amorphous oxide of In and Zn in the atomic ratio 1:5, O atom (bonded to 1 In and 3 Zn; 3.15 Å from the defect) at an O vacancy holding one H (charge +1; as H on metal; the missing O was bonded to 4 Zn; nearest metals Zn at 1.8 Å, Zn at 1.8 Å, Zn at 2.4 Å, Zn at 2.9 Å and Zn at 3.1 Å) / LAK on r²SCAN geometries (remark: such values missed their lab check; a learned potential made the glass) / nuclear quadrupole coupling constant C_Q of ¹⁷O -2.00 MHz
the Si-terminated fluorite CoSi2(111) / Si-terminated fluorite NiSi2(111) junction, listed from the bottom up, strained by up to 0.7%, close-packed rows parallel / r²SCAN + Landauer transport (remark: this method missed its lab check on sharp joins of pure metals; an idealized interface) / RA product 2.19 fΩ m² / ⟨R⟩ for electrons incident from the bottom CoSi2 66.7 % / mean electron reflection probability for incidence from the upper NiSi2 53.1 % / conductance per area from the Landauer formula 0.2737 ×10¹⁵ S/m²
gas-phase dissociative electron attachment e⁻ + HfCpF2 → HfF2⁻ + Cp / CCSD(T)//ωB97X-D3(BJ) (remark: not checked against measurements) / thermochemical onset at 0 K 3.42 eV
uncovered (111) face of rhodium, Cl atom (bonded to Ta, and to 2 Rh of the surface; one of 2 alike) of intact adsorbed TaCl5, θ = 1.01 nm⁻² / r²SCAN on r²SCAN+rVV10 geometries / Bader charge on Cl in the ground state -0.49 e / Cl Bader charge (core-hole state, incl. hole charge) -0.03 e / core-hole-induced increase in the adsorbate's Bader electron count (overestimates CT) 0.67
pristine TiN(100), F atom (bonded to B, and to Ti of the surface; one of 2 alike) of intact adsorbed BF3, θ = 0.86 nm⁻² / r²SCAN on r²SCAN+rVV10 geometries / Bader charge on F in the ground state -0.84 e / F Bader charge (core-hole state, incl. hole charge) -0.06 e / core-hole-induced increase in the adsorbate's Bader electron count (overestimates CT) 0.26
Si3N4(0001) (β phase, NH2: 6.0 nm⁻², NH: 6.0 nm⁻²), surface N atom (bonded to 2 H and Si, and to Ti of the adsorbate; donating 2 H bonds to N; level with the adsorbate-free surface's top heavy atom) beside intact adsorbed TiBr4, θ = 0.67 nm⁻² / HSE06 ΔSCF on r²SCAN+rVV10 geometries (remark: its lab check passed, but had no case like this) / EB(N 1s) (adsorbate-free surface E_vac = 0, calibrated to one experimental line) 402.79 eV / ΔBE(N 1s) vs. the substrate peak 2.36 eV
H2S on an a-InGaZnO4 surface with an OH density of 6.9 nm⁻², 0.86 intact molecules per nm² / r²SCAN+rVV10 (remark: not checked against measurements; one small patch, and a learned potential made the glass; the surface is metastable, as it has a lower form; at best metastable, as a reacted form is lower in r2SCAN+rVV10) / E_ads (negative for stable adsorption) -0.63 eV
amorphous mixed oxide of indium, gallium and zinc in the atomic proportions 4:2:3, In atom (bonded to 6 O; 3.71 Å from the defect) at an O vacancy holding two H (charge +2; as one H on metal and a hydroxyl; the missing O was bonded to 4 In; nearest metals In at 2.1 Å, In at 2.3 Å, In at 2.6 Å, In at 2.6 Å and In at 3.3 Å) / LAK on r²SCAN geometries (remark: such values missed their lab check, which had only other elements; a learned potential made the glass) / C_Q(¹¹⁵In) -259 MHz
V3PN (Cmcm), (101)-oriented single crystal, current in the (101) plane at 90° to [10-1], completely diffuse boundary scattering at the surfaces / r²SCAN + a Boltzmann size-effect model (remark: not checked against measurements; its bulk resistivity comes from a calculation that missed its lab check; the mean free path is too short for Boltzmann transport to be reliable) / 295 K resistivity of a square nanowire, 5 nm × 5 nm cross-section 135 μΩ cm / 295 K resistivity of a square nanowire, 10 nm × 10 nm cross-section 113 μΩ cm / 295 K resistivity of a square nanowire, 20 nm × 20 nm cross-section 103 μΩ cm
gas-phase reaction HfCpCl3 + cyclo[OSiH2OSiH2] → Hf(OSiH2OSiH2Cl)CpCl2, second reactant: a molecular model of a siloxane ring of two Si; surface modeled: silica / transition-state theory with Eckart tunneling on PW6B95-D3(BJ)//ωB97X-D3(BJ) (remark: not checked against measurements; overstated, as the saddle lies below the reactants) / log10 of the high-pressure-limit rate constant (cm³ molecule⁻¹ s⁻¹) at 100 °C -10.4 / log10 of the high-pressure-limit rate constant (cm³ molecule⁻¹ s⁻¹) at 200 °C -11.5 / log10 of the high-pressure-limit rate constant (cm³ molecule⁻¹ s⁻¹) at 300 °C -12.2 / log10 of the high-pressure-limit rate constant (cm³ molecule⁻¹ s⁻¹) at 400 °C -12.6
reaction CoO(iPr-amd)* → Co(iPr-amd)* + O* on Co(0001), iPr-amd: N,N'-diisopropylacetamidinate / harmonic transition-state theory on optB88-vdW//rev-vdW-DF2 (remark: the same calculation in rev-vdW-DF2 missed its lab check on barriers; the saddle has no imaginary mode on a rigid slab; the barrier may be far too high, as the path may not begin at the reactant's lowest pose) / log10(k1/s⁻¹), forward step, T = 200 °C 3.0 / log10(k1/s⁻¹), forward step, T = 300 °C 4.7 / log10(k1/s⁻¹), forward step, T = 400 °C 5.9 / log10 of the reverse reaction rate per site in s⁻¹ at unit coverages and 300 °C 6.7
Sc_Ga–V_N pair at the 180° domain wall lying in the (10-10) plane of wurtzite GaN, m-plane IDB*, defect in the +1 charge state at (0.333, 0.667, 0) + (0.333, 0.667, -0.5), nonpolar parent setting, areal density 1/(99 Å²) / r²SCAN+rVV10 / d_min(Sc) at the lowest-energy domain-wall site 2.03 Å / QTAIM (Bader) net charge of Sc at its lowest-energy position at the domain wall 1.88 e / minimum bond length at Sc in the domain where the defect is lowest in energy 2.03 Å / Bader charge on Sc in the energetically favored domain 1.83 e
monoclinic (P21/c) HfO2 with V on 12.5% of the cation sites and compensating vacancies on 3.12% of the cation sites, stress-free, one quasi-random Hf27V4O64 cell / r²SCAN+rVV10 (remark: not checked against measurements) / smallest of the three pseudocubic lattice parameters 5.060 Å / intermediate pseudocubic lattice constant 5.113 Å / maximum pseudocubic lattice parameter 5.311 Å
ZB gallium monoarsenide, C atom occupying a Ga lattice site (C_Ga), zero net charge, N↑ − N↓ = 1 / r²SCAN + T-matrix and Boltzmann transport (remark: this method missed its lab check; leaves out scattering by the defect's spin or reorientation; the change in the bonds probably reaches beyond the atoms calculated) / lattice heat conductivity for 1 × 10¹⁷ defects per cubic centimetre at 300 K 42.5 W/(m K) / lattice thermal conductivity at 300 K for a defect concentration of 1 × 10¹⁸ cm⁻³ 42.2 W/(m K) / phononic thermal conductivity at 300 K with 1 × 10¹⁹ defects per cubic centimetre 39.4 W/(m K) / κph (T = 300 K, N_def = 1 × 10²⁰ cm⁻³) 26.1 W/(m K) / κL at 300 K with 1 × 10²¹ defects/cm³ 10.2 W/(m K)
CH2C(C)C adsorbed on the Ru (10-15) facet / rev-vdW-DF2 / total net Bader charge summed over the adsorbate atoms -1.13 e / ΔΦ (after minus before adsorption) at one adsorbate per 1.35 nm² -0.10 eV / highest unscaled harmonic adsorbate frequency ω_max 3049 1/cm
neutral S atom interacting with a neutral Hg atom in vacuum, lowest-energy electronic solution found / scalar-relativistic r²SCAN / excitation energy from the lowest to the next electron configuration found at 0.3 Å 0.64 eV / excitation energy from the lowest to the next electron configuration found at 0.35 Å 0.41 eV / excitation energy from the lowest to the next electron configuration found at 0.4 Å 0.30 eV / excitation energy from the lowest to the next electron configuration found at 0.45 Å 0.40 eV / excitation energy from the lowest to the next electron configuration found at 0.5 Å 0.41 eV / excitation energy from the lowest to the next electron configuration found at 0.6 Å 0.48 eV
5-layer stack of MoS2 in AbA BcB CbC BaB AcA stacking, stacking listed bottom to top, anions in uppercase / optB86b-vdW (remark: not checked against measurements) / fixed lattice constant (a = a_monolayer) 3.161 Å / binding energy per interface between layers 25.26 meV Å⁻² / Δφ (electrostatic potential in vacuum, above minus below) -178.1 mV / vertical 2D polarization (up is positive) -1.577 pC/m
alpha-quartz silicon(IV) oxide (P3_221), Pt atom occupying a Si lattice site (Pt_Si), total magnetic moment 2 μB for q = 0 and 1 μB for q = -1 / r²SCAN (remark: such values missed their lab check) / Franck–Condon shift dFC in charge state 0, from the geometry of charge state -1 0.94 eV / Franck–Condon shift dFC in charge state -1, from the geometry of charge state 0 0.97 eV
Si-doped t-Hf0.5Zr0.5O2 (P42/nmc, 6.25% Si on cation sites), εxx = εyy = -3% referred to the polar phase's (111) plane, this phase's own lowest-energy orientation, one SQS realization, Hf15Zr15Si2O64 / r²SCAN (remark: not checked against measurements; the tetragonal cell is distorted, and is tetragonal only on average) / calculated energy gap (counting any defect levels) 4.6 eV
gaseous Hf(OH)3⁺, singlet, cation of: trihydroxohafnium / ωB97X-D3(BJ) / zero-point energy 1.067 eV / harmonic wavenumber of the lowest-frequency vibration 103 1/cm / maximum harmonic wavenumber ν̃_max 3940 1/cm
Si(100)-(2×1) slab fully Cl-capped at the dimers, one Cl per dimer atom, etch step Cl2(g) → Cl (held as an anion, near the surface but with no covalent bond to it) + Cl (on the site's own Si and its neighbour Ge), with the surface's Si-Ge (the named bond) parted (the first reaction of Cl2 near the Si-Ge dimer bond of (*Ge)2(*GeCl)SiCl; Ge in place of three of the site's Si neighbours), 1.18 nm² supercell / r²SCAN+rVV10 (remark: not checked against measurements) / adsorption energy before reaction (negative if bound) -0.21 eV / reaction energy from the separated reactants to the product -0.18 eV
cleavage of the Mo(NH2)2–NH2 bond in gas-phase Mo(NH2)3 / CCSD(T)//ωB97X-D3(BJ) (remark: not checked against measurements) / bond cleavage energy at 0 K 3.58 eV
CH3C* dissociation to CH3* + C* on MnP-type RhSi(011) (Si termination, b < a < c setting) / r²SCAN+rVV10//rev-vdW-DF2 (remark: the same calculation in rev-vdW-DF2 missed its lab check) / transition-state energy relative to the adsorbed reactant 1.85 eV
Pt in place of one Si atom 3.3 Å below the Ni/Si-terminated NiSi(010) surface, axes b < a < c / rev-vdW-DF2 / height h of Pt above the top atoms of the bare surface -3.00 Å / displacement Δr of Pt from its nominal lattice site 0.44 Å / shortest d(Pt–Si) 2.42 Å / shortest d(Pt–Ni) 2.56 Å / Bader effective charge of Pt -0.76 e / greatest distance moved by a host atom 0.77 Å